Computed values

wurtzite-derived MgGeN₂, palladium dopant on a germanium site, 1 in 8 | TM (remark: doubtful: it includes the strain energy of another functional's geometry) | substitution energy 5.74 eV
HfNH (space group F-43m), As substituting for N, 12.5% As | DSH | computed widest gap near the Fermi level 2.284 eV | computed gap between filled and empty levels 2.284 eV
SrCa2Ir (space group Cmcm), (001) surface, 13.8 Å film | r²SCAN | density of states within about 0.2 eV of the Fermi level 0.459 states/eV per atom
(010)-oriented Na₅InO₄ surface (space group Pmmn, no. 59), 3.8 Å film | HSE | electron affinity 2.25 eV